Within PBE0-D3(BJ), the gas-phase reaction Ca(triaz)2 → Ca(triaz) + triaz (triaz: 1,3-diisopropyltriazenido) is found to have a Ca-N bond length to the leaving ligand in the reactant of 2.328 Å, an overall Wiberg-Mayer bond order between the leaving ligand and the rest of the complex of 0.44, a Bader fragment charge of the leaving ligand before dissociation of -0.81 e and an electronic bond dissociation energy without fragment relaxation of 438 kJ/mol.

interstitial H in amorphous In-Ga-Zn oxide (In:Ga:Zn = 4:2:3) (168-atom sample no. 6, Fermi level at the conduction band minimum, against ½H2) was studied in HISS (remark: a learned potential made the glass; not checked against measurements), where its formation energy E^f[X^q] of the lowest-energy site, q = +1 equals -0.73 eV and its defect formation energy at the lowest-energy site (q = -1, only the hydride counted for q = -1) equals 0.25 eV.

Within HSE06, the N dopant at the O site of amorphous Ga-Zn-O with cation ratio Ga:Zn = 1:2 (O site, original bond lengths 1.85 Å (Ga) and 1.97, 2.02, 2.12 Å (Zn)) (remark: a learned potential made the glass; not checked against measurements, and a related check on crystals missed; the RPA puts such levels lower in energy; one site in one model) is found to have a (+/−) thermodynamic transition level below the conduction band edge of 1.17 eV.

The etch step (*Ge)SiF3 + F(g) → *Ge• + SiF4(g) (F• breaking the last Si-Ge back bond, from the Si side; once the site has reacted with 2 F2) on (100)-(2×1) Si0.5Ge0.5 with one F on each dimer atom (four-coordinate silicon site, initial bond distances 1.56, 1.59 and 1.59 Å to fluorine and 2.36 Å to germanium, 1.22 nm² cell) was studied in HSE06-D3(BJ)//r2SCAN+rVV10 (remark: not checked against measurements; its electronic state is in doubt; one random arrangement of the alloy), where its energy of the adsorbed product state with respect to the separated reactants equals -4.68 eV and its ΔE_des of the gaseous product equals 0.48 eV.

Within ωB97M-V//ωB97X-D3(BJ), gaseous TiCl3(NEtMe) (name: trichloro(ethylmethylamido)titanium) (remark: the ion is at best metastable) is found to have an energy change on structural relaxation of the cation after vertical ionization of -0.63 eV.

Within rev-vdW-DF2, Ag substituting for one Ir atom at a depth of 0.8 Å in Si-terminated IrSi(011) (b < a < c setting) (remark: this method missed its lab check on pure metals) is found to have a substitutional formation energy E_form (Ag supplied by solid silver, Ir removed to solid iridium) of 0.77 eV and an energy change on moving the impurity to this site from an equivalent site 3.5 Å below the surface of -0.52 eV.

Within r2SCAN+rVV10, a single W adatom on monolayer MoS2 (remark: this method missed its lab check on metal adatoms; the adatom is metastable, as it's lower once it enters or rearranges the surface) is found to have an adatom adsorption energy E_ads (gas-phase atom as zero, negative if bound) of -1.880 eV.

The P_Si-V_N complex in beta-silicon nitride (P63/m, No. 176) (charge +1, spin 1/2, on the N site with 3 Si at a mean 1.74 Å, about C1 symmetry, nucleus: N with 3 Si at 1.72 to 1.74 Å, 4.48 Å from the atom with the most spin) was studied in HSE06 (remark: this charge is never the stable one), where its nitrogen-14 hyperfine interaction tensor eigenvalue closest to zero equals 10.7 MHz, its ¹⁴N principal hyperfine coupling constant (middle by magnitude) equals 10.8 MHz, its largest-magnitude principal value of the ¹⁴N hyperfine tensor equals 20.5 MHz and its core contribution to A_iso(¹⁴N) equals -2.95 MHz.

Hf0.5Zr0.5O2 in the polar orthorhombic Pca2_1 structure with Sc replacing 6.25% of the cations and O vacancies on 1.56% (compensating) and 1.56% (uncompensated) of the O sites (zero stress, single Hf15Zr15Sc2O62 SQS, single domain, axis 1 ∥ long axis, axis 3 ∥ P (fluorite reference)) was studied in LDA (remark: not checked against measurements), where its piezoelectric coefficient d33 equals -3.4 pm/V, its piezoelectric coefficient d31 equals -0.5 pm/V, its piezoelectric coefficient d32 equals -2.3 pm/V, its piezoelectric coefficient d15 equals -1.5 pm/V, its piezoelectric coefficient d24 equals 7.9 pm/V and its film piezoelectric modulus d33,f under substrate clamping, along c equals -4.40 pm/V.

V_W on the bcc W(111) surface (extended 135-site supercell, bulk-truncated surface) was studied in RPBE (remark: the same calculation in r2SCAN missed its lab check on pure metals' adatoms; this ideal face wouldn't be stable in equilibrium), where its Em equals 1.91 eV.

An O atom (in C10H14IrO4; bonded to C and Ir; one of 4 alike) of the adsorbed product of the step Si-H* + Ir(acac)3 → Si-Ir(acac)2* + Hacac on hydrogen-passivated Si(100)-2×1 surface with a single H on every dimer atom (at a coverage of 0.85/nm²) was studied in PBEsol ΔSCF on r2SCAN+rVV10 geometries (remark: not checked against measurements; the product may have lower forms; less sure, as electrons probably drifted into a level that the hole pulls down), where its core-level O 1s binding-energy shift (relative to O bonded to C and Ir in gaseous Ir(acac)3) equals -0.18 eV.

Within RPBE + transition-state theory with r2SCAN vibrations, the point defect Zr_i in zirconium monosilicide (Cmcm, No. 63) (remark: the same calculation in r2SCAN missed its lab check on diffusion in compounds; its lowest form is Zr on Si's site plus Si interstitial; a lower path may exist) is found to have a log₁₀ of the defect's own diffusivity parallel to a (cm²/s, not multiplied by defect concentration) at 300 °C of -15.3.

Within B3LYP-D4/C-PCM, the aqueous cleavage of the Si-O bond of SiF3-OSi(NH2)3 (a cluster model of silicon oxynitride) by HF with H3O⁺ (3 further explicit waters, etchant at 1 mol/L, its parts already together, associative path) (remark: this method missed its lab check) is found to have a ΔG(lower → upper point) at T = 25 °C using the barrier-determining pair from ωB97M-V of 42.8 kJ/mol.

the formation of [LaF2(H2O)6]⁺ from [LaF(H2O)8]²⁺ and F⁻ in aqueous solution with release of 2 H2O was studied in ωB97M-V/C-PCM//B3LYP-D4 with no outer waters (remark: the same calculation in ωB97M-V/SMD missed its lab check), where its log10 of the association constant at 25 °C equals 17.6.

Within r2SCAN+rVV10, a shorted capacitor of polar (Pca21) Hf0.5Zr0.5O2 (001) between Ti-ended TiN(111) electrodes (8 cation planes thick, ordered alloy, rock-salt TiN strained to fit the film, abrupt single-domain model, polarization counted from cubic fluorite, with 1/2 F added for each outermost cation at its top interface, polarized away from the top interface, at the interface that the polarization points away from) (remark: not checked against measurements) is found to have a maximum vertical offset Δz of the film's O from its outermost cations (positive toward the electrode) of 1.74 Å.

Within HISS, a normal near-interfacial Si-Si bond in a nitrided-SiO2-on-Si structure ((001) orientation) (1.2 Å into the Si from interface 1, total charge 0, reaction: Si-Si + H2O → Si-OH + H-Si) (remark: one path at one site in one model; not checked against measurements) is found to have a ΔE‡ (forward) of 2.33 eV, a reverse energy barrier of 1.67 eV and a reaction energy of 0.66 eV.